{"formula": "tetragonal Mo5Si3(301) surface", "xc": "DFT (PBEsol)", "specific surface energy [J/m^2]": 2.8}
{"formula": "CaIrF6", "sg": "R-3", "case": "(01-12) surface", "xc": "r2SCAN meta-GGA", "specific surface energy [J/m^2]": 0.3}
{"formula": "zinc-blende CdS", "sg": "F-43m", "case": "(110) surface", "xc": "r²SCAN+rVV10", "specific surface energy [J/m^2]": 0.6}
{"formula": "MgBeSe2(103) surface", "sg": "I-42d", "xc": "r2SCAN meta-GGA", "specific surface energy [J/m^2]": 0.7}
{"formula": "sodalite-type Ca4Al6O13(110) surface", "xc": "r²SCAN+rVV10", "remark": "may be polar", "specific surface energy [J/m^2]": 1.7}
{"formula": "In3AsP2", "sg": "Cc", "case": "(101) surface", "xc": "r²SCAN+rVV10", "specific surface energy [J/m^2]": 0.8}
{"formula": "In2SeS2", "sg": "I41md", "case": "(110) surface", "xc": "r2SCAN meta-GGA", "specific surface energy [J/m^2]": 0.4}
{"formula": "GeAsTe2", "sg": "P4/mmm", "case": "(111) surface", "xc": "r²SCAN+rVV10", "specific surface energy [J/m^2]": 0.2}
{"formula": "V5GaC2(015) surface", "sg": "Immm", "xc": "r2SCAN meta-GGA", "specific surface energy [J/m^2]": 2.8}
{"formula": "NbGe(011) surface", "sg": "Immm", "xc": "r2SCAN meta-GGA", "specific surface energy [J/m^2]": 1.5}
{"formula": "TiMo2C2(131) surface", "sg": "C2/c", "xc": "r²SCAN+rVV10", "specific surface energy [J/m^2]": 2.3}
{"formula": "ZrGe11N16(10-2) surface", "sg": "Pm", "xc": "r2SCAN meta-GGA", "remark": "may be polar", "specific surface energy [J/m^2]": 1.5}
{"formula": "CuMgInTe3(110) surface", "sg": "I-42d", "xc": "r2SCAN meta-GGA", "specific surface energy [J/m^2]": 0.3}
{"formula": "PbZn16Si7O40(110) surface", "sg": "Cm", "xc": "r2SCAN meta-GGA", "remark": "may be polar", "specific surface energy [J/m^2]": 0.8}
{"formula": "SrLaAuSi3", "sg": "Fmmm", "case": "(111) surface", "xc": "r2SCAN meta-GGA", "specific surface energy [J/m^2]": 0.9}
{"formula": "Ca4ZrTi3Si4O20", "sg": "P-1", "case": "(11-2) surface", "xc": "r2SCAN meta-GGA", "specific surface energy [J/m^2]": 0.8}
{"formula": "Ni3Ir2", "sg": "R-3m", "case": "(01-12) surface", "xc": "r2SCAN meta-GGA", "specific surface energy [J/m^2]": 2.4}
{"formula": "CuHgInTe3(010) surface", "sg": "Cm", "xc": "r²SCAN+rVV10", "specific surface energy [J/m^2]": 0.4}
{"formula": "Ga2CrTe4", "sg": "P-3m1", "case": "(0001) surface", "xc": "r²SCAN+rVV10", "specific surface energy [J/m^2]": 0.1}
{"formula": "SrPd3O4(100) surface", "sg": "Pm-3n", "xc": "r2SCAN meta-GGA", "specific surface energy [J/m^2]": 1.6}
{"formula": "Hf2Ni2Pd(103) surface", "sg": "I4/mmm", "case": "no spin", "xc": "r2SCAN meta-GGA", "specific surface energy [J/m^2]": 2.0}
{"formula": "HfCrCo", "sg": "Amm2", "case": "(302) surface", "xc": "r2SCAN meta-GGA", "specific surface energy [J/m^2]": 2.4}
{"formula": "Bi24PtSb7S48", "sg": "P1", "case": "(101) surface", "xc": "r²SCAN+rVV10", "remark": "may be polar", "specific surface energy [J/m^2]": 0.4}
{"formula": "3R-NbS2", "sg": "R3m", "case": "(0001) surface", "xc": "r²SCAN+rVV10", "specific surface energy [J/m^2]": 0.2}